- Ru(hfac)2(CO)2 adsorbed on Ru(0001) precovered with 12.6 Si per nm², 1.59 nm² cell, hfac: hexafluoroacetylacetonate: rev-vdW-DF2 (remark: this method missed its lab check on clean surfaces; an adsorbed state may be short-lived; the layer has a lower arrangement that the search missed; the search may have missed a lower arrangement of the layer) ΔE_ads (negative for stable adsorption) -1.18 eV
- SiCl4 adsorbed on Si-terminated CoSi2(111) precovered with 3.4 (Cp) per nm², 1.49 nm² cell: RPBE//rev-vdW-DF2 (remark: the same calculation in rev-vdW-DF2 missed its lab check on clean surfaces; the search may have missed a lower arrangement of the layer) ΔE_ads (negative for stable adsorption) 0.29 eV
- O2 on fluorine-treated MgO(111), bridging F density 13.1 nm⁻², non-dissociative adsorption, θ = 1.09 nm⁻²: HSE06-D3//r2SCAN+rVV10 (remark: not checked against measurements) binding energy to the surface (negative if bound) -0.10 eV
- SiCl4 adsorbed on a Ni/Si-terminated NiSi(111) slab already carrying 1.9 dmap per nm², 1.54 nm² cell, dmap: 1-dimethylamino-2-propoxide: r2SCAN+rVV10//rev-vdW-DF2 (remark: the same calculation in rev-vdW-DF2 missed its lab check on clean surfaces; the layer has a lower arrangement that the search missed) ΔE_ads (negative for stable adsorption) -0.46 eV
- Zr(NMe2)4 adsorbed on bare β-Si3N4(0001), coverage 0.67 per nm², intact: rev-vdW-DF2//r2SCAN+rVV10 (remark: not checked against measurements; partly dissociated, with a bond stretched by over 18%; the surface is metastable, as it has a lower form) binding energy to the surface (negative if bound) -8.01 eV
- Hf(NEtMe)4 adsorbed on Ge(100)-(2×1), with one OH and one H on each dimer, and every OH on the same side of the row, non-dissociative adsorption, θ = 0.39 nm⁻²: r2SCAN+rVV10 (remark: not checked against measurements; at best metastable, as a reacted form is lower in r2SCAN+rVV10) binding energy to the surface (negative if bound) -1.29 eV
- CH3 adsorbate on Rh(111) precovered with ethylcyclopentadienyl at an areal density of 1.9 nm⁻², surface cell area 1.57 nm²: optB88-vdW//rev-vdW-DF2 (remark: the same calculation in rev-vdW-DF2 missed its lab check on clean surfaces) ΔE_ads (negative for stable adsorption) -1.98 eV
- W(NtBu)2(NMe2)2 adsorbed on bare bixbyite Y2O3(111), non-dissociative adsorption, θ = 0.52 nm⁻²: ωB97M-V//r2SCAN+rVV10 (remark: not checked against measurements) binding energy to the surface (negative if bound) -2.90 eV
- Al(CH3)3 adsorbed on Al/Sc-terminated Al3Sc(111) precovered with 2.5 Me-amd per nm², 2.03 nm² cell, Me-amd: N,N'-dimethylacetamidinate: rev-vdW-DF2 (remark: this method missed its lab check on clean surfaces; the layer rearranges into a higher form than its reference, and a lower one may exist) ΔE_ads (negative for stable adsorption) -1.02 eV
- CH3CH2I adsorbed on N(CH3)2-precovered Mo(110) with 4.5 N(CH3)2 per nm², surface cell area 1.12 nm²: r2SCAN+rVV10//rev-vdW-DF2 (remark: the same calculation in rev-vdW-DF2 missed its lab check on clean surfaces; the program warned about an electronic state; the layer rearranges into a higher form than its reference, and a lower one may exist) ΔE_ads (negative for stable adsorption) -0.71 eV, ΔE_ads relative to the clean surface (positive = weaker adsorption) 0.84 eV
- N2 adsorbed on Si(100)-(2×1), with one F on each dimer atom, coverage 0.85 per nm², intact: ωB97M-V//r2SCAN+rVV10 (remark: not checked against measurements) binding energy to the surface (negative if bound) -0.19 eV
- Si2Cl6 on Co/Si-terminated CoSi(100) with 0.6 iPr-dad nm⁻² preadsorbed, 1.56 nm² cell, iPr-dad: 1,4-diisopropyl-1,4-diazabutadiene: RPBE//rev-vdW-DF2 (remark: the same calculation in rev-vdW-DF2 missed its lab check on clean surfaces; an adsorbed state may be short-lived) ΔE_ads (negative for stable adsorption) 0.41 eV
- SiMe3Cl adsorbed on GaN(10-10), with one NH2 on each top Ga and one H on each top N, non-dissociative adsorption, θ = 1.01 nm⁻²: HSE06-D3//r2SCAN+rVV10 (remark: not checked against measurements) binding energy to the surface (negative if bound) -0.51 eV
- trimethylgallium molecule adsorbed on the bare (100) surface of TaC, non-dissociative adsorption, θ = 0.78 nm⁻²: rev-vdW-DF2 (remark: the same calculation in r2SCAN+rVV10 missed its lab check) binding energy to the surface (negative if bound) -1.34 eV
- Ir(EtCp)(cod) adsorbed on Ir(111) precovered with 3.7 CO per nm², 1.61 nm² cell, cod: 1,5-cyclooctadiene: rev-vdW-DF2 (remark: this method missed its lab check on clean surfaces) ΔE_ads (negative for stable adsorption) -1.40 eV
- NiCp(NO) adsorbed on Al/Ni-terminated NiAl(110) precovered with 6.4 CH3 per nm², 0.94 nm² cell: rev-vdW-DF2 (remark: this method missed its lab check on clean surfaces) ΔE_ads (negative for stable adsorption) -1.64 eV, ΔE_ads relative to the clean surface (positive = weaker adsorption) 0.46 eV
- InMe3 adsorbed on bare monoclinic ZrO2(001), non-dissociative adsorption, θ = 0.93 nm⁻²: rev-vdW-DF2//r2SCAN+rVV10 (remark: not checked against measurements; the surface is metastable, as it has a lower form) binding energy to the surface (negative if bound) -1.17 eV
- SiO on Mo3Si(110) with Si termination and an O precoverage of 11.8 per nm², surface cell area 1.35 nm²: RPBE//rev-vdW-DF2 (remark: the same calculation in rev-vdW-DF2 missed its lab check on clean surfaces; the surface itself rearranges; the layer rearranges into a higher form than its reference, and a lower one may exist; the layer has a lower arrangement that the search missed) ΔE_ads (negative for stable adsorption) -1.48 eV, ΔE_ads relative to the clean surface (positive = weaker adsorption) 0.68 eV
- SiH2Cl2 on NiSi2(111) with Si termination and an Ni precoverage of 15.6 per nm², surface cell area 1.15 nm²: rev-vdW-DF2 (remark: this method missed its lab check on clean surfaces; an adsorbed state may be short-lived; it may split as it lands) ΔE_ads (negative for stable adsorption) -1.84 eV
- Al(C2H5)Cl2 on Al/Cu-terminated θ-CuAl2(101): rev-vdW-DF2 (remark: this method missed its lab check) ΔE_ads (negative for stable adsorption) -1.50 eV, formation energy ΔEf with respect to solid aluminum and gaseous CH4, HCl and H2 -2.26 eV
- CH3 adsorbed on Si-terminated NbSi2(10-12) precovered with 3.9 Cl per nm², 1.53 nm² cell: RPBE//rev-vdW-DF2 (remark: the same calculation in rev-vdW-DF2 missed its lab check on clean surfaces) ΔE_ads (negative for stable adsorption) -2.14 eV, ΔE_ads relative to the clean surface (positive = weaker adsorption) -0.11 eV
- NH2 on unpassivated amorphous HfO2, non-dissociative adsorption, θ = 0.84 nm⁻²: r2SCAN+rVV10 (remark: not checked against measurements; one small patch, and a learned potential made the glass) binding energy to the surface (negative if bound) -1.80 eV
- NF3 adsorbed on Si0.5Ge0.5(100) with OH on the Si and H on the Ge of each dimer, on alternate sides of the row, non-dissociative adsorption, θ = 0.82 nm⁻²: ωB97M-V//r2SCAN+rVV10 (remark: not checked against measurements; one random arrangement of the alloy; at best metastable, as a reacted form is lower in r2SCAN+rVV10) binding energy to the surface (negative if bound) -0.22 eV
- HCOOH on hydroxylated wurtzite ZnO(0001) (5.6 bridging OH/nm²), non-dissociative adsorption, θ = 0.92 nm⁻²: rev-vdW-DF2//r2SCAN+rVV10 (remark: not checked against measurements; the slab has an unscreened polarization field; at best metastable, as a reacted form is lower in r2SCAN+rVV10; a bond of the surface opens) binding energy to the surface (negative if bound) -1.26 eV